First-principles data

| crystal | space group | system | measured | functional | remark | electron affinity [eV] |
|---|---|---|---|---|---|---|
| Hf1 Se2 | - | platinum-for-hafnium substitution (Pt_Hf) in a sheet, 1 in 12 | - | PBEsol | - | 5.0 |
| Na2ZnGeO4 | C2221 | (010) surface, 7.7 Å film | - | HSE06@PBE | - | 2.3 |
| Ta3N5 | - | (001) film, about 10 Å thick | - | HSE06@PBE | - | 3.0 |
| Cd1 Se3 Zn2 | P3m1 | (11-20)-oriented surface, 6.1 Å film | - | HSE06@PBE | - | 3.5 |
| 2H-GaAs | - | (10-10)-oriented surface, 6.9 Å film | GaAs (F-43m): electron affinity = 4.07 eV (300 K) | PBEsol | - | 3.9 |
| Cd1 Hg1 S1 Se1 | P3m1 | (11-20)-oriented surface, 8.4 Å film | - | LDA | - | 4.7 |
| TaVMoO8 | - | sheet | - | PW91 | doubtful | 7.5 |
| Cd1 Hf1 O3 | C2/m | (001)-oriented surface, 21.2 Å film | - | r2SCAN | - | 3.4 |